Calculated properties

crystal; space group; case; method; result
IrSi; Pnma; Mn_i; DFT-r2SCAN; "Bader charge on Mn 0.50 e; atomic magnetic moment of manganese 2.57 μB; trace of the relaxation volume tensor 14.7 Å3; d_min(Mn-Si) 2.26 Å; d_min(Mn-Ir) 2.50 Å"
RhSi; Pnma; Mn on Si's site; DFT-r2SCAN; "Bader charge on Mn 0.83 e; atomic magnetic moment of manganese 3.97 μB; trace of the relaxation volume tensor 3.8 Å3; d_min(Mn-Rh) 2.52 Å; d_min(Mn-Si) 2.65 Å"